First-principles data

Q: What does rev-vdW-DF2 give for As in place of one Rh atom 2.3 Å below the Al/Rh-terminated RhAl(110) surface (remark: metastable, as a structure with a displaced host atom lies lower)?
A: The z(As) − z(top atoms of clean surface) is -1.80 Å, the off-site relaxation distance of arsenic is 0.46 Å, the distance from the arsenic atom to its nearest rhodium neighbor is 2.60 Å, the distance from the arsenic atom to its nearest aluminum neighbor is 2.66 Å, the Bader effective charge of As is -0.74 e and the Δr_max (host atoms) is 0.48 Å.

Task: estimate the rev-vdW-DF2 result for As in place of one Ni atom 4.0 Å below the ferromagnetic Ni(111) surface.
Answer: z(As) − z(top atoms of clean surface) -3.98 Å, off-site relaxation distance of arsenic 0.03 Å, distance from the arsenic atom to its nearest nickel neighbor 2.48 Å, Bader effective charge of As -0.03 e, change in the slab's magnetic moment -2.4 μB and Δr_max (host atoms) 0.06 Å